Computed values

According to r²SCAN+rVV10, In2La4N (space group I4/mmm, no. 139) has an elongation of the equilibrium shape of 1, a flatness of the equilibrium shape of 1.544, a share of the equilibrium shape on its main form of face of 35 %, a mean surface energy of the equilibrium shape of 0.83 J/m², a formation energy of a 5 nm particle of -0.619 eV per atom and a sphericity of the equilibrium shape of 0.91. According to DD-RSH-CAM, NdRb5O4 (space group Pmmn, no. 59) (remark: 4f levels left out) has a calculated excess of the least direct gap over the band gap by DD-RSH-CAM of 0.00 eV. According to HSE06, Na2VO3 (space group Pnma) has a calculated band gap of 3.63 eV. According to r2SCAN, Ga2Si2O7 (space group C2/c, no. 15) (remark: without LO-TO splitting) has a top optical phonon of 1121 cm⁻¹. At the revTPSS level, MoTaN (space group P4/nmm, no. 129) shows a net moment of 0.00 μB per atom. At the r2SCAN level, TaNb4B6 (space group Cmmm) shows a shear modulus of 215 GPa and a Young's modulus of 516 GPa. At the r²SCAN+rVV10 level, TcIn15Se16S8 (space group P1, no. 1) shows a density of 4.28 g/cm³, an energy above competing phases of 148 meV/atom and a cohesive energy of 3.41 eV/atom. According to band alignment (HSE06, as a correction to r²SCAN+rVV10), the (010) GaCdSbS surface (space group Pca2_1, no. 29) (against: water) has a margin for making hydrogen at pH 7 by HSE06 of 0.44 eV, a margin for making oxygen at pH 7 by HSE06 of -0.12 eV and a limiting margin for splitting neutral water by HSE06 at the most stable face of -0.12 eV.